At the r²SCAN level, Sr2(SO3)(SO4) [Cm, #8] shows an effective mass of electrons at an angle of 20° to [10−1] of 1.3 m₀, an electron mass parallel to the b-axis of 1.4 m₀ and an effective mass of electrons at an angle of 11° to [101] of 3.9 m₀. According to r²SCAN, Zr7Co2Rh2 [Imm2] has an average net Bader charge per Zr atom of 1.10 e, an average net Bader charge per Co atom of -1.97 e and an average net Bader charge per Rh atom of -1.88 e. According to r²SCAN, SrNiPt2Ga4 [R-3m, #166] has an ε1 at 633 nm of -1.2 and an imaginary part of the relative permittivity at 633 nm of 14. According to r²SCAN, NbRuRhAu [Pmmm, #47] has a R at λ = 450 nm of 65 %, a R at λ = 550 nm of 64 %, a R at λ = 633 nm of 65 % and a R at λ = 650 nm of 65 %. According to r2SCAN+rVV10, K2MnSe2S [P-1, #2] has an average net Bader charge per K atom of 0.82 e, an average net Bader charge per Mn atom of 1.08 e, an average net Bader charge per Se atom of -0.90 e and an average net Bader charge per S atom of -0.92 e. At the r2SCAN+rVV10 level, 2H-NbSe2 [P63/mmc, #194] shows a R at λ = 450 nm of 38 %, a R at λ = 550 nm of 34 %, a R at λ = 633 nm of 31 % and a R at λ = 650 nm of 31 %. At the r²SCAN level, TiTaWIr [F-43m, #216] shows an ε1 at 633 nm of 9.4 and an imaginary part of the relative permittivity at 633 nm of 55. At the r2SCAN+U level, BeGaVO4 [Cmcm] shows an E above hull of 60 meV/atom and a theoretical density of 4.87 g/cm3.